Ru5Mo3 in P4/mmm / r2SCAN (remark: doubtful: the cell is unstable against strain in DFT) / elastic constant C11 287.6 GPa / elastic constant C12 359.1 GPa / elastic constant C13 207.8 GPa / elastic constant C33 339.5 GPa / elastic constant C44 107.5 GPa
tetragonal SnMgLi2Te4 in No. 82 / LDA / hole mass (harmonic mean over directions) 0.373 m_e
Ba2GeO4 in I4/mmm / LAK (remark: doubtful: it includes the strain energy of another functional's geometry) / formation energy -2.6 eV/atom
KHf2PbSe6 in C2/c / HSE06 / density of states within about 0.4 eV of the Fermi level 0.101 states/eV per atom
orthorhombic Au2Ni in No. 63 / r2SCAN (remark: doubtful: two programs disagree under PBEsol) / refractive index at 193 nm 1.466
Sb2S2Se in R-3m / HSE06+D3 / lattice constant a 3.907 Å / lattice constant c 28.75 Å / density 5.067 g/cm³ / mean distance to the nearest neighbour 2.712 Å
tetragonal TiZr4LuGe4 in No. 83 / HSE06 / formation energy -0.8 eV/atom
Fe3N8 in R-3m, spins parallel / PBEsol+SOC / largest spin moment on one atom 1.145 μB / largest orbital moment on one atom, in size 0.062 μB
orthorhombic AlV3 in No. 63 / r2SCAN / bulk modulus 173 GPa
monoclinic Sc2O3 / HSE06 / shortest distance from Sc to its first shell of neighbours 2.032 Å / longest distance from Sc to its first shell of neighbours 2.360 Å
HfFePtSi2 in I-4m2 / HSE06 / calculated band gap 0.0 eV
cubic Cu2NbMg in No. 225 / r2SCAN / bulk modulus 133 GPa
TaMoN2 in P-6m2 / HSE06 / volume 10 Å³/atom
Ca2VO4 in I-42d, no spin / r2SCAN / energy relative to the ferromagnetic start 480.6 meV per V atom
PbTiAs2O8 in C2/m, +4.5% biaxial strain in the (010) plane / r2SCAN / mean electron effective mass 1.37 m_e
alpha-Ga2O3 in No. 167, under +2.25% shear between [11-20] and [1-100] / PBEsol / calculated band gap 2.6 eV; vs expt.: unstrained Ga2O3 (α, corundum, R-3c): band gap 5.1 eV